First-principles data

MgZnSiO4 (P2/m) by DFT-PBEsol -> formation energy per atom -2.39 eV atom⁻¹
Ag2La4HgSn (Pmmm) by DFT-PBEsol -> formation energy per atom -0.45 eV atom⁻¹
chalcopyrite ZnGeSb2 (I-42d) by mBEEF -> formation energy per atom -0.03 eV atom⁻¹
La2BiTe (I4_1/amd) by DFT-PBEsol -> formation energy per atom -1.35 eV atom⁻¹
Mn3Fe3Co (R3m) by PET-OMat-S (machine-learned potential) (remark: not the ground state) -> formation energy per atom 0.06 eV atom⁻¹
Zr7ScPb8 (Cm) by PET-OMAD-S (machine-learned potential) -> formation energy per atom -0.19 eV atom⁻¹
SrNiO3 (strontium nickelate) (P6_3mc) by DFT-PBEsol -> formation energy per atom -1.76 eV atom⁻¹
PdAg4Zn5 (P4/mmm) by DFT-HSE06 (remark: doubtful: it includes the strain energy of another functional's geometry) -> formation energy per atom -0.19 eV atom⁻¹
TiCrN (P4/nmm) by DFT (LDA) (remark: doubtful: it includes the strain energy of another functional's geometry) -> formation energy per atom -1.48 eV atom⁻¹
PbZnO2 (P4mm), atomically thin sheet, 1 monolayer by rev-vdW-DF2 -> formation energy per atom -1.17 eV atom⁻¹
TiPtPdAu (I-4m2) by DFT (LDA) (remark: doubtful: it includes the strain energy of another functional's geometry) -> formation energy per atom -0.67 eV atom⁻¹
Nb2NiGe2 (C2/m) by DFT-PBEsol -> formation energy per atom -0.51 eV atom⁻¹
Sr2Ni6Sn (C2/m) by r2SCAN+rVV10 -> formation energy per atom 0.02 eV atom⁻¹
V4GaC3 (P6_3/mmc) by optB88-vdW (remark: doubtful: it includes the strain energy of another functional's geometry) -> formation energy per atom -0.60 eV atom⁻¹
high tridymite (silicon(IV) oxide) by DFT-r2SCAN -> formation energy per atom -3.04 eV atom⁻¹ [lab value: SiO2 (α): formation enthalpy = -910.7 kJ/mol (single crystal, 298.15 K, calorimetry)]
InBiS2 (P2_1/m) by rev-vdW-DF2 (remark: doubtful: it includes the strain energy of another functional's geometry) -> formation energy per atom -0.51 eV atom⁻¹